Computed values

Calculations on orthorhombic Mg6SnAs (#38) with DFT-PBEsol yield a calculated density of 3.203 g/cm³, a mean nearest-neighbour distance of 2.894 angstrom, a lattice parameter a of 5.095 angstrom, a unit-cell parameter b of 5.979 angstrom, a unit-cell edge length c of 11.55 angstrom and a ⟨d⟩ from the As site to its 8 NNs of 2.925 angstrom.
Calculations on RbHgCl3 (Pm-3m) with DFT (r2SCAN) yield a V/N of 30 A^3/atom.
Calculations on monoclinic WMo3S6Se2 (#8) (P = 4 GPa) with PBE0@PBE yield a calculated lowest direct bandgap of 2.572 eV.
Calculations on hexagonal SnGe (#186) with DFT-PBE yield a V/N of 30 A^3/atom.
Calculations on orthorhombic BaSrNbZrO6 (#47) with optB88-vdW (remark: doubtful: it includes the strain energy of another functional's geometry) yield a formation enthalpy of -3.4 eV atom⁻¹.
Calculations on rhombohedral KLiNb2O6 (#155) with DFT-PBE (remark: doubtful: it includes the strain energy of another functional's geometry) yield a formation enthalpy of -2.5 eV atom⁻¹.
With DFT-PBE, we obtain for rhombohedral RhCo (#166) (P = 4.5 GPa) a magnetic moment of 1.0 μ_B/atom.
With MACE-MPA-0 (machine-learned potential), we obtain for orthorhombic MnFe2Ni5 (#21) (remark: without LO-TO splitting) an ω_max(Γ) of 276 cm-1.
With MACE-MPA-0 (machine-learned potential), we obtain for rhombohedral ZnPbCl6 (#148) a bulk modulus B_0 of 19 GPa.
Calculations on monoclinic Ti3Nb2Ru5 (#10) (uniaxial strain ∥ [100]: -0.8%) with DFT (r2SCAN) yield a d_max from Ti to its first coordination shell of 2.697 angstrom and a mean transverse normal strain of 0.254 %.
Calculations on tetragonal SrMnCoAs2 (#119) ((001) biaxial strain, ε = +0.8%) with MACE-MPA-0 (machine-learned potential) yield an E(ε) − E(0) of 0.622 meV per atom and a mean biaxial stress (tension positive) of 0.659 GPa.
With DFT (LDA), we obtain for orthorhombic AgCu3Ni2Sn2 (#38) ((010) biaxial strain, ε = -1.5%) a calculated VBM–CBM gap of 0.0 eV.
Calculations on Y2Sc2InN5 (I4/mmm) with DFT-PBE yield a formation enthalpy of -1.3 eV atom⁻¹.
With DFT-PBEsol, we obtain for Chevrel-phase Mo6PbS8 ((0001) biaxial strain, ε = +1.2%) (remark: doubtful) a density of states within about 0.4 eV of the Fermi energy of 0.490 states/eV per atom.
With DFT (LDA), we obtain for hexagonal CaInGe (#189) (remark: doubtful) a density of states within about 0.2 eV of the Fermi energy of 0.341 states/eV per atom.
With PW91, we obtain for rhombohedral Pt3Zn3Sn2 (#160) a density of states within about 0.2 eV of the Fermi energy of 0.303 states/eV per atom.
With B3LYP, we obtain for trigonal SnSi2Ge3 (#156) (uniaxial strain ∥ [0001]: -1%) a calculated lowest direct bandgap of 1.007 eV.
Calculations on orthorhombic Hg2ZnSeTe2 (#44) with PET-OMat-S (machine-learned potential) yield a formation enthalpy of -0.3 eV atom⁻¹.
Calculations on trigonal Cd2MgF6 (#164) with DFT-PBEsol (remark: doubtful) yield a hole conductivity effective mass (directional harmonic mean) of 7.682 m0.
Calculations on orthorhombic NbAg (#65) (with the lattice vectors of MoAg) with DFT-PBEsol (remark: doubtful) yield an average band velocity magnitude at E_F of 5.858 10⁵ m/s.
Calculations on Cd4P6ICl (C2) with DFT (r2SCAN) yield a hole conductivity effective mass (directional harmonic mean) of 0.530 m0.
Calculations on a two-dimensional structure of VSnSe4 (uniaxial strain ε_yy = -1%, y in-plane and ⊥ shortest lattice vector) with DFT-PBEsol (remark: doubtful) yield a spin polarization near E_F of 37.78 % and a maximum spin magnetic moment on a single atom of 0.639 Bohr magnetons.
Calculations on cubic ScN (scandium nitride) (#216) (with the lattice vectors of GaN) with hybrid DFT (HSE06) yield a calculated lowest direct bandgap of 3.597 eV. In experiments on unstrained ScN (rock-salt, Fm-3m), the smallest direct gap is 2.1 eV.
With GFN1-xTB (tight binding), we obtain for trigonal In6As5N (#157) ((0001) biaxial strain, ε = -1.2%) a V/N of 25 A^3/atom.